TASK gives a single germanium vacancy near the boundary between SiO2 and (001) Si0.5Ge0.5 pseudomorphically strained to silicon (2.0 Å into the Si0.5Ge0.5 from interface 2, at a site bonded to 1 Ge + 3 Si) (remark: one site in one model; shallow levels aren't counted; the defect moves or rebonds away from this site; includes a wider rearrangement of the stack) a stable charge with the Fermi level at the VBM of Si0.5Ge0.5 of 0.00 e and a stable charge with the Fermi level at the CBM of Si0.5Ge0.5 of -1 e.